Computed values

1. orthorhombic La2Pd2Au [Cmmm, No. 65]: r2SCAN average QTAIM atomic volume of La 22.0 Å^3, average QTAIM atomic volume of Pd 22.6 Å^3, average QTAIM atomic volume of Au 30.4 Å^3
2. triclinic C18H4F10N2O [P1, No. 1]: r²SCAN+rVV10 shifted to the HSE06 gap computed energy difference ΔE (absorption onset minus band gap) 0.03 eV, optical absorption edge at 10 μm⁻¹ (direct transitions only) 2.46 eV, linear absorption coefficient (direct transitions, 589 nm) 0.00 per μm, η_max of an ideal 0.5 μm thick solar cell (direct transitions only) 13.1 %
3. Ir3PdAl4 [P4/mmm]: r2SCAN average QTAIM atomic volume of Ir 23.9 Å^3, average QTAIM atomic volume of Pd 19.0 Å^3, average QTAIM atomic volume of Al 4.5 Å^3
4. tetragonal MgZr4Zn3 [P4/mmm, No. 123]: r2SCAN electric field gradient (EFG) Vzz at magnesium nuclei 0.22 ×10²¹ V/m², EFG asymmetry (Mg) 0.00, magnitude of CQ(Mg) 1.05 MHz, highest zero-field quadrupole resonance frequency of the Mg nuclei 0.314 MHz, electric field gradient (EFG) Vzz at zirconium nuclei -0.95 ×10²¹ V/m², EFG asymmetry (Zr) 0.80